Crystal, Space group, Case, Theory, Result, measured
Heusler Cu₂InMn, -, -, DFT (r2SCAN), magnetic moment 1.01 Bohr magnetons per atom, saturation moment per atom = 0.988 μB (L2_1)
LaO(O2), Cmcm, (010) surface, DFT (r2SCAN), ionization energy 5.39 eV, -
GaAlAsP, R3m, -, DFT (r2SCAN), average volume per atom 21.6 A^3/atom, -
gallium arsenide, -, elements: metals, r2SCAN+rVV10, energy cost of the most favourable interchange of two atoms of different species 2.66 eV, -